Computed values

Task: estimate the HSE06 result for Ho₂CF₂ (P3̄m1, trigonal).
Answer: net moment 1.6 μB/atom

Q: What does r2SCAN give for FeNi₂Pt₄ (Immm, orthorhombic)?
A: The net moment is 0.9 μB/atom.